Simulation summary

rev-vdW-DF2 run on pristine Pt(111), ordered monolayer of the thiol C11H25NS (R-SH → RS* + ½ H2, R = 11-aminoundecyl) (remark: this kind of calculation missed its lab check) finished: grafting density σ with minimum energy per molecule (σ = 3.75, 4.28 or 5) = 3.75 molecules/nm²
optB88-vdW on rev-vdW-DF2 geometries run on pristine Cu(110), ordered monolayer of the thiol C10H5F17S (R-SH → RS* + ½ H2, R = 1H,1H,2H,2H-perfluorodecyl) (remark: this kind of calculation missed its lab check; without the metal adatoms that real thiolates bind) finished: grafting density σ with minimum energy per molecule (σ = 2.79, 3.19 or 3.72) = 2.79 molecules/nm²